{"formula": "orthorhombic Mg2TaN3", "sg": "Cmc21, #36", "xc": "r²SCAN", "dominant Raman mode frequency [cm⁻¹]": 850, "Raman peak area percent (strongest line)": 37, "scattering efficiency of the strongest Raman line [×10⁻⁹ per cm per sr]": 180, "Raman efficiency summed over all modes [×10⁻⁹ per cm per sr]": 480, "average electronic dielectric constant": 4.89}
{"formula": "pseudowollastonite-type strontium metagermanate", "xc": "HSE", "high-frequency relative permittivity": 2.78, "refractive index": 1.67, "linear birefringence": 0.070, "sub-gap reflectivity R": 0.062, "electronic polarisability [Å³ per formula unit]": 7.09}
{"formula": "hexagonal Gd3NiAlS7", "sg": "P63, #173", "xc": "r²SCAN", "avg. on-site spring constant k of Gd [N/m]": 119, "avg. on-site spring constant k of Ni [N/m]": 88, "avg. on-site spring constant k of Al [N/m]": 222, "avg. on-site spring constant k of S [N/m]": 123}
{"formula": "Cd2V2O7", "sg": "C2/m", "case": "electrons", "xc": "r2SCAN+SOC", "absolute Seebeck coefficient S(T = 300 K) at doping level N = 1e+18 cm⁻³ [μV/K]": -628, "absolute Seebeck coefficient S(T = 300 K) at doping level N = 1e+19 cm⁻³ [μV/K]": -430, "absolute Seebeck coefficient S(T = 300 K) at doping level N = 1e+20 cm⁻³ [μV/K]": -239, "absolute Seebeck coefficient S(T = 300 K) at doping level N = 1e+21 cm⁻³ [μV/K]": -95}
{"formula": "tetragonal uranium oxide tribromide", "sg": "P42/mnm, #136", "case": "T/K = 300", "xc": "r2SCAN+rVV10", "50% thermal conductivity accumulation frequency at 100 nm grain size [cm⁻¹]": 120, "90% thermal conductivity accumulation frequency at 100 nm grain size [cm⁻¹]": 543}
{"formula": "Y2MgGe2", "sg": "P4/mbm", "xc": "HSE06+SOC", "undoped conductivity σ divided by scattering time τ at 300 K [×10¹⁸ per Ω m s]": 160, "undoped conductivity σ divided by scattering time τ at 600 K [×10¹⁸ per Ω m s]": 160, "undoped conductivity σ divided by scattering time τ at 900 K [×10¹⁸ per Ω m s]": 160}
{"formula": "monoclinic gallium orthotantalate", "sg": "C2/m, #12", "case": "n-type carriers", "xc": "HSE06+SOC", "maximum PF/τ at 300 K [×10¹⁰ W/(m K² s)]": 14, "maximum PF/τ at 600 K [×10¹⁰ W/(m K² s)]": 30, "maximum PF/τ at 900 K [×10¹⁰ W/(m K² s)]": 39}
{"formula": "cubic IrSbTe", "sg": "P213, #198", "case": "n-type carriers", "xc": "r2SCAN+SOC", "remark": "The undoped crystal's own electrons and holes change the coefficient by 10 μV/K or more up to 10¹⁹ per cm³ at 900 K, and the second set's often at heavier doping and lower temperature too. Those values hang on the gap, and on giving electrons and holes the same relaxation time. r2SCAN usually makes a gap too narrow. HSE06 gives these bands a gap of 1.22 eV", "absolute Seebeck coefficient S(T = 300 K) at doping level N = 1e+18 cm⁻³ [μV/K]": -469, "absolute Seebeck coefficient S(T = 300 K) at doping level N = 1e+19 cm⁻³ [μV/K]": -275, "absolute Seebeck coefficient S(T = 300 K) at doping level N = 1e+20 cm⁻³ [μV/K]": -114, "absolute Seebeck coefficient S(T = 300 K) at doping level N = 1e+21 cm⁻³ [μV/K]": -47}
{"formula": "TeSe2", "sg": "P1", "xc": "r2SCAN+rVV10 and r2SCAN", "remark": "signs depend on the cell's orientation", "piezoelectric charge constant (d31) [pC/N]": -1.4, "piezoelectric charge constant (d32) [pC/N]": 0.1, "piezoelectric charge constant (d33) [pC/N]": -11.3, "piezoelectric charge constant (d34) [pC/N]": -5.1, "piezoelectric charge constant (d35) [pC/N]": -133, "piezoelectric charge constant (d36) [pC/N]": -40.8}
{"formula": "phase Egg (AlSiO3(OH))", "case": "T/K = 300", "xc": "r²SCAN", "median speed of heat-carrying phonons along the highest-κ direction [km s⁻¹]": 5.5, "median lifetime of heat-carrying phonons along the direction of highest thermal conductivity [ps]": 6.2}
{"formula": "BaSe3", "sg": "P-421m", "xc": "HSE06+SOC", "conductivity-to-relaxation-time ratio (undoped, a direction, 900 K) [×10¹⁸ per Ω m s]": 0.00012, "intrinsic c-axis conductivity per unit relaxation time (σ_c/τ) at T = 900 K [×10¹⁸ per Ω m s]": 6.6e-05}
{"formula": "monoclinic LaZnF5", "sg": "C2/c, #15", "xc": "r²SCAN", "heat capacity per unit mass at constant volume and 298 K [J/g·K]": 0.518}
{"formula": "tetragonal CdSiN2", "sg": "I-42d, #122", "xc": "r²SCAN", "one-dimensional rms displacement of Cd atoms at 0 K [Å]": 0.036, "one-dimensional rms displacement of Si atoms at 0 K [Å]": 0.039, "one-dimensional rms displacement of N atoms at 0 K [Å]": 0.050}
{"formula": "tetragonal Ti2MnPt", "sg": "P4/mmm, #123", "xc": "r²SCAN", "intraband plasma frequency Ω_p [eV]": 4.7, "rms electron speed at E_F [×10⁶ m/s]": 0.43, "electronic density of states N(E_F) for both spin directions [per eV per atom]": 0.64, "dimensionless electron–phonon coupling (EPC) strength λ": 0.51, "λ_tr": 0.56, "energy below which phonons contribute 50% of the transport coupling constant λ_tr [meV]": 10}
{"formula": "Ga7BN8", "sg": "Cm", "xc": "r²SCAN", "phonon free energy F_ph(50 K) [meV/atom]": 84, "phonon free energy F_ph(100 K) [meV/atom]": 83, "phonon free energy F_ph(200 K) [meV/atom]": 77, "phonon free energy F_ph(298 K) [meV/atom]": 65, "phonon free energy F_ph(600 K) [meV/atom]": -4, "phonon free energy F_ph(1000 K) [meV/atom]": -149}
{"formula": "orthorhombic Ca2BN2Cl", "sg": "Pnma, #62", "case": "T/K = 600", "xc": "r²SCAN", "a-axis lattice thermal conductivity [W/mK]": 1.6, "b-direction phonon thermal conductivity k_ph [W/mK]": 2.8, "κ_lat (c axis) [W/mK]": 1.6}